Calculated properties

According to transition-state theory on ωB97M-V//r²SCAN+rVV10 with a CCSD(T) cluster correction, the ligand transfer F* + SiF2Cl2 → Cl* + SiF3Cl, which hands Cl to a top Si atom (originally bonded to 3 O and 1 F) on (101) surface of α-cristobalite SiO2 with 4.9 F/nm² (1.63 nm² cell) (remark: r2SCAN+rVV10 missed its lab check on barriers) has a common logarithm of the reaction frequency per free site in s⁻¹ at 150 °C, gas supplied at 1 Torr of -22.3, a common logarithm of the reaction frequency per free site in s⁻¹ at 250 °C, gas supplied at 1 Torr of -18.0, a common logarithm of the reaction frequency per free site in s⁻¹ at 350 °C, gas supplied at 1 Torr of -15.0, a log10 of the surface reaction rate constant in s⁻¹ at 150 °C, from the adsorbed state of -14.5, a log10 of the surface reaction rate constant in s⁻¹ at 250 °C, from the adsorbed state of -9.6 and a log10 of the surface reaction rate constant in s⁻¹ at 350 °C, from the adsorbed state of -6.2.